Calculations on Al(CH3CH(CH2)CH3)2(CH3) adsorbed on Al-terminated Al3Ti(110) with rev-vdW-DF2 (remark: some starts fell apart, so it may be short-lived) yield a shortest aluminum-aluminum bond from adsorbate to surface of 2.68 Å, a minimum adsorbate–surface Al–Ti distance of 3.24 Å, a minimum adsorbate–surface C–Al distance of 2.15 Å, a r_max(Al–C), adsorbate-internal bonds of 2.28 Å and a maximum C–C bond distance in the adsorbate of 1.54 Å.
Calculations on the NbOI2-type NbOBr2 monolayer (at +4% strain along the metal-oxygen chain axis with the other axis held, relaxed from a polar start) with DFT-PBEsol (remark: not checked against measurements) yield a lattice constant along the metal-oxygen chain axis of 4.018 Å, a lattice constant along the halogen-bridged axis of 6.966 Å, a thickness t between the top and bottom planes of atoms of 4.14 Å, a metal dimerization (long minus short metal-metal distance across the halogen bridges) of 0.959 Å, a 2D polarisation P_∥ parallel to the layer of 226 pC/m and a Z_eff per metal atom over its polar displacement of 8.7 e.
With r2SCAN+rVV10, we obtain for the reaction HfCl3* → HfCl2* + Cl* (further dissociation; following HfCl4 → HfCl3* + Cl*; the grafted Hf is bonded to three O of the surface) on unfunctionalized a-InGaZnO4 (lateral cell size 1.16 nm²) (remark: one patch of a glass that a learned potential made; other bonds change too) a surface-normal dipole of the simulation cell at the TS minus that of the surface before reaction (positive outwards) of -0.10 e Å and a change in the cell's outward dipole (with the products adsorbed, from the surface before the step) of -0.08 e Å.
Calculations on the reaction aniline → NHPh* + H* (dissociative adsorption) on bare Mo(110) (1.12 nm² cell) with transition-state theory on rev-vdW-DF2//r2SCAN+rVV10 (remark: r2SCAN+rVV10 missed its lab check on barriers) yield a base-10 logarithm of the rate constant (s⁻¹) at 100 °C, with the adsorbed state as the initial state of 3.4, a base-10 logarithm of the rate constant (s⁻¹) at 200 °C, with the adsorbed state as the initial state of 5.5, a base-10 logarithm of the rate constant (s⁻¹) at 300 °C, with the adsorbed state as the initial state of 6.9 and a base-10 logarithm of the rate constant (s⁻¹) at 400 °C, with the adsorbed state as the initial state of 7.8.
With DD-r2SCAN, we obtain for germanium at an interstitial site (Ge_i) in silicon (μ_tot(q = +1) = 1 μB, μ_tot(q = 0) = 0 μB, q = 0 in a metastable atomic configuration) (remark: one charge is never the lowest (negative U); from an extrapolated curve; such values missed their lab check) a relaxation energy in charge state 0, from the equilibrium geometry of charge state +1 of 0.22 eV.
With r2SCAN+rVV10, we obtain for rock salt-type AlN:Li,V (4.17% Li, 4.17% V, relative to all cations) (fully relaxed, single Al44Li2V2N48 SQS) (remark: this method missed its lab check) an energy relative to the wurtzite-type (B4) structure of 245.6 meV per formula unit.
With DFT-r2SCAN, we obtain for a free-standing wire, 0.56 nm across and running along [111], of silver (space group Fm-3m) (10 atoms in one repeat length) a fraction of bulk bonds broken in the ideal cut (bond cutoff 3.48 Å) of 50 % and a share of atoms with fewer nearest neighbours than in the bulk (ideal cut) of 100 %.
Calculations on the gas-phase dissociative electron attachment e⁻ + Ga(allyl) → Ga + allyl⁻ with B2GP-PLYP-D3(BJ)//ωB97X-D3(BJ) (remark: not checked against measurements) yield a thermodynamic threshold energy at 0 K of 1.86 eV.
Calculations on an isolated pair of neutral Zn and Cd atoms (lowest electronic state found, classical scattering by the repulsive part of the potential, by centre-of-mass energy) with scalar-relativistic CCSD(T) (remark: not checked against measurements) yield a MTCS at 100 eV of 4.45 Å².
With DFT-r2SCAN, we obtain for the O-site Cl dopant in amorphous InGaZnO (In/Ga/Zn = 1/2/1) (charge +1, as a chloride ion, with Cl bonded to Zn at 2.35 Å, Zn at 2.44 Å, Zn at 2.49 Å) (remark: a learned potential made the glass) a highest harmonic vibrational frequency of the defect atoms (host fixed) of 238 cm^-1 and a QTAIM charge of that Cl atom of -0.66 e.
With scalar-relativistic r2SCAN, we obtain for a free pair of neutral silicon and molybdenum atoms (energetically lowest electronic state obtained) an excitation energy from the lowest to the next electron configuration found at 0.2 Å of 0.16 eV, an excitation energy from the lowest to the next electron configuration found at 0.25 Å of 0.19 eV, an excitation energy from the lowest to the next electron configuration found at 0.3 Å of 0.16 eV, an excitation energy from the lowest to the next electron configuration found at 0.35 Å of 0.05 eV, an excitation energy from the lowest to the next electron configuration found at 0.4 Å of 0.08 eV and an excitation energy from the lowest to the next electron configuration found at 1 Å of 0.62 eV.
With DFT-r2SCAN, we obtain for interstitial Cl in a stack of orthorhombic Hf0.5Zr0.5O2 between TiN(111) electrodes with 5.6 more O per nm² (1.5 Å from the outermost atomic plane of the electrode at interface 1, 6.3×10¹³ cm⁻²) (remark: one site in one model; the defect moves or rebonds away from this site; not checked against measurements) an E^f at E_F of the metal electrode, vs. Cl2 molecules of 0.03 eV.
Calculations on tetragonal P42/nmc ZrO2 with Ce substituting 25% of the cations (fully relaxed, single Zr24Ce8O64 SQS) with DFT-PBEsol (remark: the same calculation in r2SCAN+rVV10 missed its lab check; the polar phase is strongly distorted) yield an energy relative to the polar orthorhombic Pca2_1 phase of -19.5 meV per formula unit.
With PBEsol on HSE06 geometries, we obtain for a Si dangling bond (backed by two Si and one O) (charge -1; at the Si/SiO2 interface at the channel's lower face; nearest its centre are Si at 0.0 Å, O at 1.7 Å and Si at 2.4 Å) in a stack of HfO2/SiO2:N/Si(001) (remark: atoms' shifts narrowly missed their lab check; one small model of the interface) a change in initial-state Si 2p binding energy caused by the defect at one atom 3.8 Å from its centre of -0.37 eV, a change in initial-state O 1s binding energy caused by the defect at one atom 3.9 Å from its centre of -0.24 eV, an initial-state contribution to the defect-induced Si 2p binding-energy shift ΔE_B, averaged over 2 atoms at a distance of 4.0 Å from the defect center of -0.34 eV, a change in initial-state O 1s binding energy caused by the defect at one atom 4.0 Å from its centre of -0.19 eV, a change in O 1s binding energy on introducing the defect (initial-state model, 3-atom average for the lower-valued of 2 kinds of site 4.1 Å from the defect centre) of -0.31 eV and a defect-induced O 1s XPS binding energy shift in the initial-state approximation for the one atom of the higher-valued of 2 types located 4.1 Å from the center of the defect of -0.15 eV.
With DLPNO-CCSD(T)/CBS//B3LYP-D4 plus ωB97M-V/SMD solvation, we obtain for the acid-hydrolytic rupture of the Si–N linkage of Si(OH)3-NH2 (a molecular model of silicon nitride) by H3O⁺ in aqueous media (associative attack at 1 molar etchant, with 4 more water molecules included explicitly) (remark: this method missed its lab check; the change with temperature is unreliable; ωB97M-V's Si-N barriers are far below those from measured etch rates) a base-10 logarithm of the per-bond Eyring rate in s⁻¹ at 80 °C and an etchant concentration of 1 mol L⁻¹ of 7.8 and a base-10 logarithm of the per-bond Eyring rate in s⁻¹ at 160 °C and an etchant concentration of 1 mol L⁻¹ of 8.5.
Calculations on the reaction Ir(acac)(CO)2(g) + 19/4 O2(g) → Ir(s) + 3 CO2(g) + 4 CO(g) + 7/2 H2O(g) (acac: acetylacetonate) with RPBE//rev-vdW-DF2 (remark: this method missed its lab check, putting depositions too far uphill) yield an electronic energy change of the reaction, ΔE of -15.87 eV, a Δ_rG at 200 °C, p_i = 1 bar for every gas of -19.33 eV, a Δ_rG at 300 °C, p_i = 1 bar for every gas of -20.01 eV and a Δ_rG at 400 °C, p_i = 1 bar for every gas of -20.68 eV.
With rev-vdW-DF2, we obtain for the band of the Si-O stretch of OH bonded to Si (mixed with the bend of OH bonded to Si; motion of the slab's own bonds; 3 modes per cell) at the reacting site before the step O-H* + MoOCl4 → O-MoOCl3* + HCl on α-cristobalite SiO2(101) with 4.9 single silanols per nm² (1.6 nm² cell) (remark: not checked against measurements) a surface-normal component of the infrared intensity per cell of 200 km/mol.
Calculations on the gas-phase ligand exchange AlF3 + Al(C2H5)3 → Al(C2H5)F2 + Al(C2H5)2F with PBE0-D3(BJ)//ωB97X-D3(BJ) (remark: not checked against measurements) yield an enthalpy change from reactants to products at 298 K of -37.7 kJ mol⁻¹.
Calculations on the silicon self-interstitial (Si_i) in zinc-blende Si0.5Ge0.5 (an ordered alloy, charge +2, Td symmetry, local vibrational mode: the highest of 2 found about its light atoms, mostly of atoms other than the defect's Si, 3-fold degenerate) with DFT-r2SCAN (remark: further local modes may be missing) yield a harmonic vibrational wavenumber of 420 cm^-1 and a harmonic vibrational frequency (64-site supercell, single k-point) of 426 cm^-1.
With RPBE on rescaled r2SCAN geometries, we obtain for a freestanding 2.9-nm-thick (100)-oriented thin film of copper dialuminide (space group I4/mcm) (29-layer slab, Al-terminated on both sides, outermost Al–Al interlayer spacing 1.09 Å before relaxation) (remark: not checked against measurements) an energy ΔE above the bulk crystal at T = 0 K with Al metal as the reservoir for atoms in excess of stoichiometry of 0.069 eV per atom and a nominal-area surface energy γ (0 K, excess atoms at the chemical potential of bulk Al metal) of 1.07 J m⁻².
With DFT-r2SCAN, we obtain for copper at the coincidence-lattice interface of aluminum (111) with the titanium-terminated (111) face of TiN (solute on the most compressed Al site, one per 0.90 nm², 13:12 cell match, 16.1° rotation, TiN strain -1.7% and -1.7%) (remark: not checked against measurements; an idealized interface, with no sites tried inside the TiN) an E_seg relative to a substitutional site in bulk Al (negative if bound) of 0.06 eV.
With PBE0-D3(BJ)//ωB97X-D3(BJ), we obtain for the gas-phase ion-pair formation e⁻ + P(NH2)2 → P(NH2)⁺ + NH2⁻ + e⁻ (remark: not checked against measurements) a thermodynamic threshold energy at 0 K of 10.31 eV.
With DFT-HSE06, we obtain for complex of Ti_Mo and a nearby H adatom in unsupported monolayer 2H-MoS2 (remark: the same atoms are lower as another defect; such sites, shapes and spins missed their lab check) a nearest-neighbor Ti–S distance in charge state 0 of 2.37 Å, an atomic charge of Ti by Bader partitioning, total charge 0 of 1.70 e, a nearest-neighbor H–S distance in charge state 0 of 1.35 Å, a vertical distance of H above the outermost atomic plane, charge 0 of 1.24 Å, an atomic charge of H by Bader partitioning, total charge 0 of 0.08 e and an overall spin moment when the charge is -1 of 0.0 μ_B.
With PBEsol ΔSCF on r2SCAN+rVV10 geometries, we obtain for a surface Co atom (bonded to 2 H and 9 Co; 0.1 Å above the adsorbate-free surface's top heavy atom) beside reacted CoCp2 (split into C10H8Co (on Co) and 2 × H (on Co)) on clean (0001) surface of cobalt (1.19 nm⁻² coverage) (remark: its lab check passed, but had no case like this; other products may be lower; about the mean of a spin-split line) a binding energy offset of the cobalt 2p3/2 photoemission peak from the substrate's own peak of -0.14 eV.
Calculations on a metal with a share of the trapped electrons at an O vacancy (charge 0) in amorphous In2O3 (a-In2O3) with LAK on r2SCAN geometries (remark: such values missed their lab check, which had only other elements; a learned potential made the glass; most sites may ionize in a larger cell; some sites aren't minima in HSE06; some sites include a lasting rearrangement of the glass) yield a mean magnitude of the ¹¹⁵In quadrupolar coupling constant C_Q over the 6 sites coordinated by 5 O of 196 MHz.
Calculations on As on O's site in monoclinic HfO2 (space group P21/c) (on the O site with 4 Hf neighbours at a mean 2.20 Å, net spin 0 μB at charge +5 and 1 μB at charge +4, in a metastable form at charge +5) with HISS (remark: it has rearranged away from the named sites; one charge is never the lowest (negative U); an unsure charge correction) yield a generalised configuration coordinate offset ΔQ between the +5 and +4 charge states of 7.64 amu^½ Å and a maximum atomic displacement between charge states +5 and +4 of 0.59 Å.
With ωB97X-D3(BJ), we obtain for gaseous GaMe2(tBu) (name: (tert-butyl)dimethylgallium) a shortest central atom–ligand distance d(Ga–C) of 1.973 Å, a longest center-to-ligand Ga–C distance of 1.990 Å, a smallest C–Ga–C bond angle of 118 degrees and a largest C–Ga–C bond angle of 121 degrees.
Calculations on an O vacancy with added Cl near the interface of orthorhombic Hf0.5Zr0.5O2(100) on amorphous SiO2 (d = 0.7 Å from interface 1, in the o-Hf0.5Zr0.5O2 region) with DFT-HSE06 (remark: one site in one model; not checked against measurements) yield a passivation reaction energy (negative if exothermic) exchanging atoms with Cl2 molecules (Fermi level at mid-gap of orthorhombic Hf0.5Zr0.5O2) of -0.19 eV and a passivation reaction energy (negative if exothermic) from HCl, releasing 1/2 H2 (Fermi level at mid-gap of orthorhombic Hf0.5Zr0.5O2) of 0.79 eV.
Calculations on a free-standing rutile (P42/mnm) SnO2(101) slab with 6 cation layers (with 1 adsorbed NH3 per face in a 27 Å² surface unit cell) with one-shot HSE06 on r2SCAN+rVV10 orbitals and geometries (remark: not checked against measurements; sensitive to the arrangement of H; a one-shot gap may be too wide; the k-mesh can miss a band edge) yield an E_ea relative to the bulk conduction-band edge (mean of both sides) of 3.32 eV.
Calculations on the gas-phase reaction AlMe2(dmae) → AlMe2 + dmae (dmae: 2-dimethylaminoethoxo) with CCSD(T)//PBE0-D3(BJ) (remark: not checked against measurements) yield a bond dissociation enthalpy (BDE) at 298 K of 589.4 kJ mol⁻¹.
Calculations on As diffusion along the Σ5(310)[001] STGB in fcc Cu with DFT-PBEsol (remark: the same calculation in r2SCAN missed its lab check) yield a Q ∥ [001] (incl. any defect formation) of 0.86 eV, a Q ∥ [1-30] (incl. any defect formation) of 1.21 eV, a change in diffusion activation energy from bulk to boundary (direction of lowest activation energy) of -0.91 eV and an effective boundary activation energy with segregation, Q_gb + E_seg, minus the bulk activation energy (lowest-Q direction) of -1.51 eV.
Calculations on a free-standing 0.76 nm diameter [0001] nanowire of MoP (space group P-6m2) (10 atoms per repeat, as Mo5P5) with PBEsol on rescaled r2SCAN geometries (remark: functionals differ widely on its moments) yield a largest atomic moment, m_max of 0.08 μ_B, a minimum atomic magnetic moment m_min (negative when opposite to the largest moment) of 0.00 μ_B and a net total of the atom-resolved magnetic moments (10-atom cell) of 0.14 μ_B.